Calculated properties

Calculations on an O atom (bonded to 4 In; 3.80 Å from the defect) at interstitial H (charge -1; as H on metal; nearest metals In at 1.9 Å, In at 2.1 Å, In at 2.9 Å, In at 3.3 Å and In at 3.4 Å) in amorphous In2O3 with r²SCAN (remark: not checked against measurements; a learned potential made the glass; usually not the lowest form at this charge; without the cell's charged background, about 0.2 eV higher per unit of positive charge; with the core hole its sign may differ) yield an initial-state O 1s core-level shift (CLS) from the mean O binding energy in the defect-free film of -0.18 eV and a ΔE_B(O 1s, initial state) with respect to the same site in the defect-free cell of -0.12 eV. With PBE0-D3(BJ)//ωB97X-D3(BJ), we obtain for the gas-phase dissociative electron attachment e⁻ + In(NH2)(NHtBu)2 → In(NHtBu)2 + NH2⁻ (remark: not checked against measurements) a reaction threshold energy from thermochemistry at 0 K of 2.33 eV.